Calculated properties

According to r2SCAN, orthorhombic Ge3 Sc3 Ti2 in Cmcm has an average formation energy E_f for a vacancy set of 1.82 eV. At the r2SCAN level, ThCr2Si2-type ScCo2Si2 shows an average formation energy E_f for a vacancy set of 2.35 eV. At the r2SCAN level, orthorhombic Ge4 Sc2 Ta3 in Pnma shows an average formation energy E_f for a vacancy set of 2.21 eV. At the r2SCAN level, hexagonal Al1 Sc3 in P63/mmc shows an average formation energy E_f for a vacancy set of 1.78 eV.